Calculated properties

## polar orthorhombic (Pca21) HfO2 with Al on 9.38% of the cation sites and V on 9.38% of the cation sites, unstressed, disorder represented by a single Hf26Al3V3O64 quasirandom cell
GGA-PBEsol results
remark: not checked against measurements
bulk modulus K (VRH): 159 GPa
G_VRH: 71 GPa

## polar orthorhombic (Pca21) HfO2 with Y on 6.25% of the cation sites and Mo on 3.12% of the cation sites, unstressed, disorder represented by a single Hf29Y2MoO64 quasirandom cell
r2SCAN meta-GGA results
remark: not checked against measurements
bulk modulus K (VRH): 203 GPa
G_VRH: 110 GPa

## Pca2₁ Hf0.75Zr0.25O2 with 6.25% Ba on cation sites, compensated by vacancies on 3.12% of O sites, unstressed, disorder represented by a single Hf23Zr7Ba2O62 quasirandom cell
HSE06 hybrid DFT results
remark: not checked against measurements
bulk modulus K (VRH): 182 GPa
G_VRH: 97 GPa

## polar orthorhombic (Pca21) HfO2 with Eu on 18.8% of the cation sites and compensating vacancies on 4.69% of the O sites, stress-free, one quasi-random Hf26Eu6O61 cell
GGA-PBEsol results
remark: not checked against measurements; the polar phase is strongly distorted; a more distorted form of the stress-free polar phase is lower
bulk modulus K (VRH): 193 GPa
G_VRH: 80 GPa

## polar orthorhombic (Pca21) Hf0.5Zr0.5O2 with Al on 9.38% of the cation sites and V on 9.38% of the cation sites, unstressed, disorder represented by a single Hf13Zr13Al3V3O64 quasirandom cell
GGA-PBEsol results
remark: not checked against measurements
bulk modulus K (VRH): 158 GPa
G_VRH: 73 GPa

## o-ZrO2 (Pca2_1) anion-codoped with N (3.12% of the anion sites) and Cl (3.12% of the anion sites), Zr32O60N2Cl2 supercell, zero stress
r2SCAN meta-GGA results
remark: not checked against measurements
bulk modulus K (VRH): 192 GPa
G_VRH: 100 GPa

## polar orthorhombic (Pca21) HfO2 with La on 12.5% of the cation sites and Mo on 6.25% of the cation sites, unstressed, disorder represented by a single Hf26La4Mo2O64 quasirandom cell
HSE06 hybrid DFT results
remark: not checked against measurements; uncertain, as one strain is very soft
bulk modulus K (VRH): 82 GPa
G_VRH: 57 GPa

## polar orthorhombic (Pca21) ZrO2 with Mg on 6.25% of the cation sites and Mo on 6.25% of the cation sites, unstressed, disorder represented by a single Zr28Mg2Mo2O64 quasirandom cell
DFT-LDA results
remark: not checked against measurements
bulk modulus K (VRH): 205 GPa
G_VRH: 100 GPa

## polar orthorhombic (Pca21) Hf0.5Zr0.5O2 with Ga on 6.25% of the cation sites and P on 6.25% of the cation sites, unstressed, disorder represented by a single Hf14Zr14Ga2P2O64 quasirandom cell
HSE06 hybrid DFT results
remark: not checked against measurements
bulk modulus K (VRH): 164 GPa
G_VRH: 80 GPa

## P21/c monoclinic phase of HfO2 with Ca dopants on 6.25% of cation sites and W co-dopants on 6.25%, unstressed, disorder represented by a single Hf28Ca2W2O64 quasirandom cell
r²SCAN+rVV10 results
remark: not checked against measurements
bulk modulus K (VRH): 173 GPa
G_VRH: 96 GPa

## P21/c monoclinic phase of Hf0.5Zr0.5O2 with Sc dopants on 12.5% of cation sites and W co-dopants on 6.25%, unstressed, disorder represented by a single Hf13Zr13Sc4W2O64 quasirandom cell
r²SCAN+rVV10 results
remark: not checked against measurements
bulk modulus K (VRH): 170 GPa
G_VRH: 95 GPa

## polar orthorhombic (Pca21) ZrO2 with Ca on 6.25% of the cation sites and Nb on 12.5% of the cation sites, unstressed, disorder represented by a single Zr26Nb4Ca2O64 quasirandom cell
HSE06 hybrid DFT results
remark: not checked against measurements
bulk modulus K (VRH): 182 GPa
G_VRH: 95 GPa